First-principles data

formula & space group & system & method & remark & result \\
\hline
amorphous In-Ga-Zn oxide (In:Ga:Zn = 1:3:6) & - & Ga atom (with a share of the trapped electrons; neighbours O at 1.85, 1.88 and 1.90 Å; nearest metal Zn at 2.38 Å; 2.46 Å from the defect) at an O vacancy holding one H (charge -1; as H on metal; the missing O was bonded to 2 Ga and 1 Zn; nearest metals Ga at 1.7 Å, Zn at 1.9 Å, Ga at 2.5 Å, Zn at 3.2 Å and Ga at 3.3 Å) & r2SCAN ΔSCF & not checked against measurements; a learned potential made the glass; it may ionize in a larger cell; metals trap two of the electrons, and in HSE06 such forms are almost never as stable as charge +1; without the cell's charged background, about 0.2 eV higher per unit of positive charge & Ga 2p XPS binding energy shift vs. the mean over Ga atoms in the defect-free film -1.01 eV \\
rocksalt MgO & - & Hg_Mg, total magnetization (μB): 1 for q = -1, 0 for q = -2 & DFT (r2SCAN) & such values missed their lab check & PL band width W(0 K) for hole capture by the -2 state 0.67 eV \\
gaseous SbH2(NMe2) & - & name: (dimethylamido)dihydridoantimony & binary-encounter-Bethe (BEB) theory on Hartree-Fock orbitals with an ωB97M-V threshold & not checked against measurements & total electron-impact ionization cross section at 10 eV 0.445 Å² \\
α-Al2O3 & R-3c & Ca on Al's site next to La on Al's site, in its lowest form at each charge & DFT (r2SCAN) & not checked against measurements & (0/−) charge transition level above the VBM 0.99 eV; pressure coefficient of ε(0/-1) − EV 7 meV/GPa; d[EC − ε(0/-1)]/dP 43 meV/GPa \\
amorphous Ga-Zn-O with Ga:Zn = 1:2 & - & O atom (bonded to 2 Ga and 1 Zn at 1.83 to 1.93 Å) (the higher in coupling of 2 such), no defects, quench #3 & HSE06 on r2SCAN geometries & such values missed their lab check; a learned potential made the glass & ¹⁷O C_Q 5.73 MHz \\
reconstructed bare m-HfO2 (001) doped with S on O sites (0.9 nm⁻²) & - & recoil ejection of S from the surface, outermost S atom with 3 S-Hf bonds to the surface, 8.566 eV recoil along the outward surface normal, 1.06 nm² cell, 0 K, single trajectory & r2SCAN molecular dynamics & - & potential energy change at 7.62 fs 0.78 eV; potential energy change at 15.91 fs 2.55 eV; potential energy change at 23.9 fs 4.19 eV; potential energy change at 35.81 fs 5.95 eV; potential energy change at 51.76 fs 6.91 eV; potential energy change at 69.76 fs 7.35 eV \\
hexagonal La2O3 & - & nearest-neighbor N_O–Hf_La pair, charge -2, on the O site with 4 La at 2.37 to 2.45 Å, atom: Hf with 1 N at 2.02 Å and 4 O at 2.07 to 2.23 Å, part of the defect & PBEsol ΔSCF on r2SCAN geometries & such values missed their lab check, which had only other elements; the frozen core may make Hf's shifts 10 to 20% too large & Hf 4f binding energy minus that of hafnium substituting for lanthanum in charge state +1 -1.22 eV \\
bare Ru(0001) & - & band of the Ru-C stretch of C bonded to O and Ru (one mode per cell) at the reacting site before the step W(CO)5* → W(CO)4* + CO* (earlier: W(CO)6 dissociates at its bond to CO), 1.0 nm² cell & DFT-PBEsol & not checked against measurements & surface-normal component of the infrared intensity per cell 0.0 km/mol \\
single Zn adatom at an A-type step on Zn(0001) & - & - & RPBE & the same calculation in r2SCAN+rVV10 missed its lab check on metal adatoms & adsorption energy at the base of the step, with respect to an isolated atom (negative means binding) -0.58 eV \\
bulk MnCl2 crystal & R-3m & etch reaction MnCl2(s) + NMe3(g) → MnCl2(NMe3)(g) & rev-vdW-DF2//r2SCAN+rVV10 & only r2SCAN+rVV10 has a lab check's verdict & overall ΔE per removed atom 0.82 eV \\
amorphous Ga-Zn-O with Ga:Zn = 1:5 & - & O atom (neighbours Ga at 1.83 Å (which has 4 O), Zn at 1.92 Å (4 O), Zn at 2.01 Å (4 O)), melt-quench model no. 5, without defects, 1 eV smearing, energy calibration from the experimental ZnO peak position & LAK with a full core hole on r2SCAN geometries & not checked against measurements; a learned potential made the glass & X-ray absorption cross-section σ at O K-edge peak 1 of 2 1.17 Mb; peak absorption cross section at the oxygen K edge (2nd peak out of 2) 0.44 Mb \\
In2O3(111) (bixbyite, Ia-3, fluorinated surface, 3.4 F/nm²) & - & ligand transfer F* + SiCl2(CH3)2 → Cl* + SiFCl(CH3)2, which hands Cl to a top In atom (originally bonded to 3 O and 3 F), 1.78 nm² slab cell & HSE06-D3(BJ)//r2SCAN+rVV10 & r2SCAN+rVV10 missed its lab check on barriers; a more strongly bound state lies off this path; the reagent may bind far more strongly at the surface's O & Ea,overall (largest rise from any state to a later one, incl. desorption) 0.79 eV \\
amorphous InGaZnO_x (In/Ga/Zn molar ratio 1/4/1) & - & O atom (bonded to 1 In, 2 Ga and 1 Zn at 1.93 to 2.27 Å), no defects, quench #4 & HSE06 on r2SCAN geometries & such values missed their lab check; a learned potential made the glass & ¹⁷O C_Q 2.38 MHz \\
surface reaction CH3CH(CH3)OH_ads → CH3CH(CH3)O_ads + H_ads on Mo(110) with 4.5 × 10¹⁴ cm⁻² of preadsorbed N(CH3)2 & - & slab cell with a surface area of 1.12 nm² & RPBE//rev-vdW-DF2 & the layer rearranges into a higher form than its reference, and a lower one may exist; the reactant is unbound in this method, so this means little & Ea from the adsorbed reactant 1.64 eV \\
amorphous In-Ga-Zn oxide (In:Ga:Zn = 1:1:4) & - & Ga atom (bonded to 4 O; 3.24 Å from the defect) at an O vacancy holding two H (charge 0; as two H on metals; the missing O was bonded to 1 In, 1 Ga and 2 Zn; nearest metals Ga at 1.8 Å, Zn at 2.1 Å, In at 2.4 Å, Zn at 2.6 Å and Ga at 3.3 Å) & HSE06 on r2SCAN geometries & such values missed their lab check; a learned potential made the glass & C_Q (e²qQ/h) of ⁷¹Ga -13.8 MHz \\
cubic BAs & - & Sc_B, minimum-energy configuration at every charge state & hybrid DFT (HSE06) & a charge isn't stable at this strain; not checked against measurements & ΔEf at -2% biaxial strain in the (001) plane, lowest-energy defect orientation, q = +1, EF = E_VBM 647 meV; ΔEf at +2% biaxial strain in the (001) plane, lowest-energy defect orientation, q = +1, EF = E_VBM -374 meV \\